First-principles data

| formula | symmetry | theory | result |
|---|---|---|---|
| monoclinic F4 Fe3 O2 | #5 | r2SCAN+U shifted to the HSE06 gap | long-wavelength index of refraction 1.98; electronic contribution to the dielectric constant 3.90; refractive index at a wavelength of 589 nm 1.98; optical anisotropy Δn in the long-wavelength limit 0.417; Δn at 589 nm 0.363; absorption threshold for vertical transitions at α = 1 μm⁻¹ 1.34 eV |
| rhombohedral Al1 O6 Sc3 | #148 | r2SCAN shifted to the HSE06 gap | long-wavelength index of refraction 1.92; electronic contribution to the dielectric constant 3.71; refractive index at a wavelength of 589 nm 1.95; optical anisotropy Δn in the long-wavelength limit 0.006; Δn at 589 nm 0.006; Abbe no. 46 |
| RbK2AgO2 | Pnnm | r2SCAN shifted to the HSE06 gap | long-wavelength index of refraction 1.80; electronic contribution to the dielectric constant 3.25; refractive index at a wavelength of 589 nm 1.87; optical anisotropy Δn in the long-wavelength limit 0.063; Δn at 589 nm 0.075; Abbe no. 15 |
| monoclinic Cs2 Ge1 O3 | #14 | r2SCAN shifted to the HSE06 gap | long-wavelength index of refraction 1.68; electronic contribution to the dielectric constant 2.81; refractive index at a wavelength of 589 nm 1.70; optical anisotropy Δn in the long-wavelength limit 0.019; Δn at 589 nm 0.019; Abbe no. 44 |
| Pb(HF2)F3 | C2/c | r2SCAN+rVV10 shifted to the HSE06 gap | long-wavelength index of refraction 1.61; electronic contribution to the dielectric constant 2.59; refractive index at a wavelength of 589 nm 1.64; optical anisotropy Δn in the long-wavelength limit 0.140; Δn at 589 nm 0.151; Abbe no. 34 |
| monoclinic Cr1 Cu1 F6 Li1 | #15 | r2SCAN+U shifted to the HSE06 gap | long-wavelength index of refraction 1.57; electronic contribution to the dielectric constant 2.47; refractive index at a wavelength of 589 nm 1.60; optical anisotropy Δn in the long-wavelength limit 0.047; Δn at 589 nm 0.057; Abbe no. 31 |
| rhombohedral La3 S8 Tl3 U1 | #166 | r2SCAN+rVV10 shifted to the HSE06 gap | long-wavelength index of refraction 2.29; electronic contribution to the dielectric constant 5.22; refractive index at a wavelength of 589 nm 2.38; optical anisotropy Δn in the long-wavelength limit 0.049; Δn at 589 nm 0.068; absorption threshold for vertical transitions at α = 1 μm⁻¹ 2.59 eV |
| monoclinic I4 K1 La1 | #10 | r2SCAN+rVV10 shifted to the HSE06 gap | long-wavelength index of refraction 1.93; electronic contribution to the dielectric constant 3.71; refractive index at a wavelength of 589 nm 2.00; optical anisotropy Δn in the long-wavelength limit 0.087; Δn at 589 nm 0.110; Abbe no. 16 |
| cubic Cl8 Na6 Zn1 | #225 | r2SCAN shifted to the HSE06 gap | long-wavelength index of refraction 1.61; electronic contribution to the dielectric constant 2.59; refractive index at a wavelength of 589 nm 1.63; Abbe no. 47; absorption threshold for vertical transitions at α = 1 μm⁻¹ 6.11 eV; calculated absorption onset relative to the band gap 0.22 eV |
| Na2Pb3USe6 | C2/m | r2SCAN+rVV10 shifted to the HSE06 gap | long-wavelength index of refraction 2.74; electronic contribution to the dielectric constant 7.52; refractive index at a wavelength of 589 nm 3.05; optical anisotropy Δn in the long-wavelength limit 0.133; Δn at 589 nm 0.289; absorption threshold for vertical transitions at α = 1 μm⁻¹ 2.14 eV |
| monoclinic Ca3 Cl3 N1 | #11 | r2SCAN shifted to the HSE06 gap | long-wavelength index of refraction 1.87; electronic contribution to the dielectric constant 3.49; refractive index at a wavelength of 589 nm 1.92; optical anisotropy Δn in the long-wavelength limit 0.011; Δn at 589 nm 0.015; Abbe no. 22 |
| tetragonal F8 Fr1 Re1 | #129 | r2SCAN shifted to the HSE06 gap | long-wavelength index of refraction 1.66; electronic contribution to the dielectric constant 2.76; refractive index at a wavelength of 589 nm 1.69; optical anisotropy Δn in the long-wavelength limit 0.034; Δn at 589 nm 0.033; Abbe no. 33 |
| monoclinic C10H16BrN3 | #9 | r2SCAN+rVV10 shifted to the HSE06 gap | long-wavelength index of refraction 1.68; electronic contribution to the dielectric constant 2.83; refractive index at a wavelength of 589 nm 1.71; optical anisotropy Δn in the long-wavelength limit 0.124; Δn at 589 nm 0.137; Abbe no. 32 |
| monoclinic Co3 Mg1 O24 P8 | #5 | r2SCAN+U shifted to the HSE06 gap | long-wavelength index of refraction 1.62; electronic contribution to the dielectric constant 2.64; refractive index at a wavelength of 589 nm 1.64; optical anisotropy Δn in the long-wavelength limit 0.028; Δn at 589 nm 0.029; Abbe no. 73 |
| monoclinic La1 O6 Rh1 Ti1 | #5 | r2SCAN shifted to the HSE06 gap | long-wavelength index of refraction 2.53; electronic contribution to the dielectric constant 6.40; refractive index at a wavelength of 589 nm 2.26; optical anisotropy Δn in the long-wavelength limit 0.303; Δn at 589 nm 0.334; absorption threshold for vertical transitions at α = 1 μm⁻¹ 1.76 eV |
| orthorhombic ordered Hg0.5Cd0.5Te | #62 | r2SCAN+rVV10 shifted to the HSE06 gap | long-wavelength index of refraction 2.77; electronic contribution to the dielectric constant 7.69; refractive index at a wavelength of 589 nm 3.31; optical anisotropy Δn in the long-wavelength limit 0.370; Δn at 589 nm 0.474; absorption threshold for vertical transitions at α = 1 μm⁻¹ 1.24 eV |
| Cs3Pr2TbTe6 | C2/m | r2SCAN+rVV10 shifted to the HSE06 gap | long-wavelength index of refraction 2.48; electronic contribution to the dielectric constant 6.13; refractive index at a wavelength of 589 nm 2.80; optical anisotropy Δn in the long-wavelength limit 0.130; Δn at 589 nm 0.256; absorption threshold for vertical transitions at α = 1 μm⁻¹ 2.61 eV |
| rhombohedral Cr3 Ga1 Mn2 O8 | #166 | r2SCAN+U shifted to the HSE06 gap | long-wavelength index of refraction 2.06; electronic contribution to the dielectric constant 4.26; refractive index at a wavelength of 589 nm 2.12; optical anisotropy Δn in the long-wavelength limit 0.012; Δn at 589 nm 0.013; Abbe no. 28 |
| SrIrSbO6 | P-31c | r2SCAN shifted to the HSE06 gap | long-wavelength index of refraction 2.52; electronic contribution to the dielectric constant 6.35; refractive index at a wavelength of 589 nm 1.18; optical anisotropy Δn in the long-wavelength limit 0.705; Δn at 589 nm 1.496; absorption threshold for vertical transitions at α = 1 μm⁻¹ 1.52 eV |
| cubic Cs4 F12 Pb3 Sr1 | #229 | r2SCAN shifted to the HSE06 gap | long-wavelength index of refraction 1.63; electronic contribution to the dielectric constant 2.67; refractive index at a wavelength of 589 nm 1.66; Abbe no. 32; absorption threshold for vertical transitions at α = 1 μm⁻¹ 4.60 eV; calculated absorption onset relative to the band gap 0.01 eV |
| triclinic Li1 O16 Rb3 Ti7 | #1 | r2SCAN shifted to the HSE06 gap | long-wavelength index of refraction 2.00; electronic contribution to the dielectric constant 4.02; refractive index at a wavelength of 589 nm 2.06; optical anisotropy Δn in the long-wavelength limit 0.178; Δn at 589 nm 0.200; Abbe no. 26 |
| C5H4ClNO2 | P21/c | r2SCAN+rVV10 shifted to the HSE06 gap | long-wavelength index of refraction 1.81; electronic contribution to the dielectric constant 3.26; refractive index at a wavelength of 589 nm 1.87; optical anisotropy Δn in the long-wavelength limit 0.175; Δn at 589 nm 0.202; Abbe no. 14 |
| PtIn6Si2O9 | Fm-3m | r2SCAN shifted to the HSE06 gap | long-wavelength index of refraction 2.40; electronic contribution to the dielectric constant 5.75; refractive index at a wavelength of 589 nm 2.58; absorption threshold for vertical transitions at α = 1 μm⁻¹ 2.76 eV; calculated absorption onset relative to the band gap 0.06 eV; absorption threshold for vertical transitions at α = 10 μm⁻¹ 3.24 eV |
| MgNbMoO6 | P42nm | r2SCAN+U shifted to the HSE06 gap | long-wavelength index of refraction 2.44; electronic contribution to the dielectric constant 5.93; refractive index at a wavelength of 589 nm 2.66; optical anisotropy Δn in the long-wavelength limit 0.054; Δn at 589 nm 0.099; absorption threshold for vertical transitions at α = 1 μm⁻¹ 1.96 eV |